{"compound": "lone niobium atom on a free-standing one-layer 1T-SnS2 membrane with one missing S atom in the top face", "method": "rev-vdW-DF2 on r2SCAN+rVV10 geometries", "remark": "not checked against measurements; may not be converged; a trap on the path costs more to leave; from below, a trap on the path costs more to leave", "crossing barrier from the upper face to the lower face, with the landed adatom as initial state [eV]": 0.30, "ΔE‡ for upward passage through the sheet, relative to the landing site on the lower face [eV]": 1.30}
{"compound": "gas-phase dissociation MnCp(CO)(NCMe)⁻ (rearranged) → MnCp(NCMe)⁻ + CO", "system": "NCMe: acetonitrile", "method": "ωB97M-V//ωB97X-D3(BJ)", "remark": "not checked against measurements; a ground state's spin is unsure; the ion may have a lower form; spin-contaminated", "dissociation energy (T = 0 K) [eV]": 0.99}
{"compound": "tetragonal P42/nmc Hf0.5Zr0.5O2 with Ge and Ti substituting 3.12% and 3.12% of the cations, respectively", "system": "cell and ions relaxed to zero stress, single Hf15Zr15GeTiO64 SQS cell", "method": "r2SCAN", "remark": "the same calculation in r2SCAN+rVV10 missed its lab check", "energy relative to the polar orthorhombic Pca2_1 phase [meV per formula unit]": 20.1}
{"compound": "baddeleyite-type HfO2", "system": "C-for-O substitution adjacent to a Nb-for-Hf substitution (C_O–Nb_Hf), q = -2, S = 1/2, 4-fold coordinated O site with a mean Hf–O distance of 2.20 Å, approximate C1 symmetry", "method": "PBEsol on HSE06 geometries", "summed spin population Σρ(C) [electrons]": 0.01, "summed spin population Σρ(Hf) [electrons]": 0.16, "summed spin population Σρ(Nb) [electrons]": 0.60, "summed spin population Σρ(O) [electrons]": 0.22}
{"compound": "amorphous In-Ga-Zn oxide (In:Ga:Zn = 2:1:2)", "system": "O atom (bonded to 1 In and 2 Ga; 2.79 Å from the defect) at two interstitial H from a split H2 (charge 0; as one H on metal and a hydroxyl; the metals nearest to either H are In at 1.9 Å, Zn at 2.4 Å, Zn at 2.4 Å, Zn at 2.5 Å and Zn at 2.5 Å)", "method": "r2SCAN", "remark": "such values missed their lab check; a learned potential made the glass; the sign means little, as η is near 1", "¹⁷O C_Q [MHz]": 4.95, "EFG asymmetry parameter η": 0.97}
{"compound": "β-Si3N4(0001) with 6.0 NH2 and 6.0 NH per nm²", "system": "band of the bend of NH bonded to two Si (mixed with the torsion of NH2 bonded to Si; the 3rd highest in wavenumber of 3 such; one mode per cell) at the reacting site before the step N-HfCl3* + NH3 → N-HfCl2(NH2)* + HCl (earlier: HfCl4 binds at N-H and loses Cl as HCl), 1.5 nm² cell", "method": "PBEsol", "remark": "such values missed their lab check in r2SCAN+rVV10", "harmonic frequency [cm-1]": 688}
{"compound": "bare GaAs(110)", "system": "F atom (bonded to 2 Ga of the surface) of reacted SF6 (split into F3S (with no bond to the surface) and 3 × F (on Ga)), coverage 0.74 per nm²", "method": "r2SCAN ΔSCF on r2SCAN+rVV10 geometries", "remark": "not checked against measurements; other products may be lower", "F 1s binding energy minus that of F bonded to S in gaseous SF6 [eV]": -5.26, "initial-state term of ΔEB(F 1s) relative to F attached to S in SF6 gas [eV]": -1.80, "final-state contribution to the F 1s core-level shift relative to F bonded to S in gas-phase SF6 [eV]": -3.46}
{"compound": "Al diffusion along the coincidence interface of Ru(0001) with Ta-terminated WC-type TaN(0001)", "system": "16:13 coincidence cell, rotation angle 13.9°, TaN strained by 2.2% and 2.2%", "method": "RPBE", "remark": "the same calculation in r2SCAN missed its lab check; an idealized interface", "Q ∥ [2-1-10] (incl. any defect formation) [eV]": 3.44, "Q ∥ [01-10] (incl. any defect formation) [eV]": 3.44, "activation energy difference relative to bulk diffusion, along the easiest direction [eV]": -1.00, "activation enthalpy of s·δ·Dgb relative to volume diffusion, lowest-energy direction [eV]": -1.30}